DFT results

Crystal; Space group; Case; Functional; Remark; Result; experimental value
Ba2Sn2Se3Te3; P-6m2; at 2 GPa; PET-OMAD-S (machine-learned potential); -; average volume per atom 30 A^3/atom; -
tetragonal lithium nitride hydride (Li4NH); I4_1/a; +2% (100) biaxial strain; DFT (r2SCAN); -; electron effective mass 0.51 m_e; -
alpha-NiS; P63/mmc; +2.4% biaxial strain in the (0001) plane; MACE-MPA-0 (machine-learned potential); -; lowest optical phonon frequency at Γ (imaginary shown as negative) 36.53 cm⁻¹; -
Sc3InN4; Pmmm; -; DFT-PBEsol; -; Debye temperature (elastic) 728.2 K; -
LaTe; Pm-3m; -; r2SCAN+D3(BJ); doubtful: it includes the strain energy of another functional's geometry; E − E_rocksalt 137.6 meV/atom; -
tetragonal LaAgTa2O7; I-4m2; -; DFT-PBE; -; calculated bandgap 1.3 eV; -
Heusler LiPd2Ge; Fm-3m; -; WC; -; average volume per atom 14 A^3/atom; -
rhombohedral hafnium carbide (HfC); R3m; -1.2% (11-20) biaxial strain; DFT-PBEsol; -; "unit-cell parameter a 3.584 angstrom; c-axis length 89.61 angstrom; ρ 10.33 g/cm3; average nearest-neighbor distance ⟨d_NN⟩ 2.142 angstrom; distance from carbon to the closest atom in its first coordination shell 2.112 angstrom; first-shell C bond distance (max.) 2.183 angstrom"; unstrained HfC (Fm-3m): density = 12.6 g/cm³ (298 K)
tetragonal ordered Mg0.5Hg0.5S; P-4m2; -; MACE-MPA-0 (machine-learned potential); -; "C44 26.41 GPa; Poisson's ratio (Voigt–Reuss–Hill average) 0.350; polycrystalline longitudinal sound velocity 3.949 km/s; S-wave velocity of the polycrystalline material 1.899 km/s; Debye temperature (elastic) 217.1 K"; -
trigonal PdCu7In4; P-3m1; -1% [11-20] uniaxial strain; DFT (r2SCAN); -; electronic density of states near the Fermi level (within about 0.4 eV) 0.220 states/eV per atom; -
rhombohedral CeB3C3; R3m; -; DFT (LDA); -; average volume per atom 9 A^3/atom; -
trigonal WTaN2; P-3m1; -; SevenNet-0 (machine-learned potential); -; enthalpy of formation -0.6 eV atom⁻¹; -